Relaxed structures from a DFT study of perovskite CaTiO3 with 1 Mg for Ti and 2 Nb for Ti in 8 formula units; lowest arrangement found, stress-free

They can include metastable forms, forms that only their symmetry keeps from distorting, and reference structures, such as a clean host or a free molecule. Many lattices were held, and may come from another functional. Learned potentials proposed many of the starting structures, and made any amorphous part.

A crystal, started in the perovskite structure (8 Ca, 1 Mg, 2 Nb, 24 O and 5 Ti atoms), loosely relaxed in PBEsol with the lattice free:
40
Lattice="7.7045 -0.0065 -0.0909 -0.0065 7.6485 -0.0013 -0.0908 -0.0013 7.6747" pbc="T T T"
O 2.27 1.561 0.007
O 5.425 2.207 0.021
Ca 7.356 3.81 -0.005
O 5.452 5.464 -0.035
O 2.27 6.151 -0.014
Ca 3.817 3.796 0.18
O 1.648 3.847 1.427
O 7.677 6.106 1.508
O -0.012 1.594 1.6
O 5.362 -0.005 1.658
Ti 5.825 1.912 1.845
Ti 1.946 1.929 1.924
Nb 1.887 5.738 1.922
Ti 5.747 5.753 1.857
O 6.126 3.866 2.057
O 3.761 2.269 2.214
O 3.818 5.401 2.203
O 2.124 0.027 2.371
Ca -0.015 0.075 3.664
Ca 4.124 0.081 3.692
O 6.043 1.653 3.7
O 6.056 6.049 3.748
O 1.51 2.311 3.804
O 1.547 5.368 3.819
Ca 3.711 3.823 3.997
Ca 7.386 3.813 4.011
O 3.721 1.597 5.363
O 5.504 3.92 5.372
O 3.769 6.092 5.369
O 1.431 0.001 5.489
Nb 1.856 1.929 5.745
Mg 5.71 1.928 5.699
Ti 5.624 5.772 5.679
Ti 1.805 5.738 5.786
O 2.315 3.87 5.995
O 5.952 7.591 6.035
O -0.005 2.282 6.118
O -0.003 5.427 6.101
Ca 4.023 0.074 7.39
Ca 0.019 0.044 7.508

A crystal, started in the perovskite structure (8 Ca, 1 Mg, 2 Nb, 24 O and 5 Ti atoms), relaxed in PBEsol with the lattice free:
40
Lattice="7.7088 -0.098 0.0066 -0.0979 7.6762 0.0039 0.0066 0.0039 7.6499" pbc="T T T"
O 1.471 5.55 0.005
Ca 0.172 7.599 0.027
Ca 0.137 3.597 0.063
Ca 4.002 3.587 0.084
O 6.078 3.846 1.523
O 0.064 1.59 1.584
O 3.773 5.384 1.574
O 2.174 7.637 1.628
Ti 1.905 1.893 1.907
Mg 5.755 1.861 1.916
Ti 1.848 5.731 1.867
Nb 5.718 5.708 1.891
O 3.739 2.24 2.232
O 1.537 3.861 2.196
O -0.049 6.115 2.252
O 5.346 7.551 2.332
Ca 7.491 0.123 3.749
Ca 3.668 0.219 3.764
O 1.665 1.553 3.849
Ca 3.536 3.918 3.786
Ca 7.559 3.951 3.815
O 2.269 5.941 3.829
O 6.201 2.13 3.883
O 5.498 5.225 3.857
O 3.824 2.219 5.377
O 1.572 3.823 5.432
O -0.04 6.095 5.377
O 5.365 7.595 5.357
Nb 5.76 1.86 5.738
Ti 1.898 1.951 5.72
Ti 5.621 5.671 5.733
Ti 1.774 5.812 5.672
O 2.267 -0.018 6.026
O -0.002 1.603 6.086
O 6.089 3.803 6.131
O 3.832 5.397 6.091
O 5.317 1.597 7.597
O 2.145 2.249 7.617
O 5.952 6.186 7.632
Ca 3.844 7.454 7.649

A crystal, started in the perovskite structure (8 Ca, 1 Mg, 2 Nb, 24 O and 5 Ti atoms), relaxed in r2SCAN+rVV10 with the lattice free:
40
Lattice="7.7149 -0.0877 0.0045 -0.0876 7.682 0.0045 0.0045 0.0045 7.659" pbc="T T T"
O 1.487 5.561 0.004
Ca 3.848 7.476 0.006
Ca 0.169 7.609 0.029
Ca 0.137 3.61 0.062
Ca 3.999 3.599 0.082
O 6.083 3.854 1.532
O 0.062 1.598 1.597
O 3.782 5.396 1.58
O 2.18 7.646 1.639
Ti 1.906 1.904 1.913
Mg 5.762 1.87 1.914
Ti 1.858 5.745 1.879
Nb 5.727 5.717 1.895
O 3.747 2.236 2.224
O 1.548 3.865 2.191
O -0.042 6.115 2.249
O 5.363 7.567 2.315
Ca 7.505 0.131 3.75
Ca 3.677 0.22 3.766
Ca 3.554 3.92 3.792
Ca 7.573 3.948 3.815
O 2.272 5.946 3.831
O 1.669 1.572 3.853
O 6.185 2.136 3.882
O 5.51 5.244 3.859
O 3.828 2.228 5.396
O 1.575 3.829 5.447
O -0.032 6.104 5.389
O 5.376 7.607 5.365
Ti 1.903 1.946 5.731
Nb 5.767 1.872 5.743
Ti 5.635 5.689 5.742
Ti 1.783 5.809 5.687
O 2.268 -0.011 6.024
O -0.001 1.603 6.08
O 6.101 3.814 6.128
O 3.842 5.405 6.09
O 5.342 1.608 7.605
O 2.145 2.243 7.626
O 5.961 6.189 7.638

A crystal, started in the perovskite structure (8 Ca, 1 Mg, 2 Nb, 24 O and 5 Ti atoms), relaxed in LDA with the lattice free:
40
Lattice="7.631 -0.1046 0.0058 -0.1044 7.601 0.006 0.0058 0.006 7.5694" pbc="T T T"
Ca 0.172 7.513 0.034
Ca 3.971 3.544 0.08
Ca 0.143 3.556 0.062
O 6.02 3.796 1.487
O 3.724 5.322 1.541
O 0.056 1.565 1.561
O 2.152 7.566 1.602
Mg 5.695 1.837 1.892
Ti 1.882 1.885 1.893
Nb 5.65 5.641 1.881
Ti 1.829 5.688 1.881
O 3.705 2.224 2.218
O 1.51 3.822 2.18
O -0.052 6.063 2.234
O 5.276 7.477 2.312
Ca 7.408 0.122 3.707
Ca 3.627 0.229 3.722
O 1.642 1.537 3.806
O 6.146 2.108 3.833
Ca 3.483 3.881 3.757
Ca 7.477 3.913 3.779
O 5.431 5.151 3.812
O 2.249 5.892 3.78
O 3.781 2.208 5.316
O -0.056 6.044 5.309
O 5.292 7.514 5.285
O 1.543 3.796 5.367
Ti 1.754 5.716 5.642
Nb 5.703 1.838 5.679
Ti 1.887 1.897 5.673
Ti 5.576 5.619 5.679
O 2.249 -0.006 5.966
O -0.003 1.581 6.032
O 3.777 5.339 6.028
O 6.031 3.764 6.076
O 5.246 1.567 7.521
O 2.123 2.247 7.539
O 5.887 6.133 7.544
O 1.446 5.503 7.565
Ca 3.802 7.357 7.57
